Computed values

MgHg7S2Te6 (space group Pm) / DFT-PBEsol (remark: doubtful: the cell and its end members may not have kept one structure) / Mg$_4$STe$_3$–Hg$_4$STe$_3$ mixing energy (R3m endmembers as reference): -22.87 meV per atom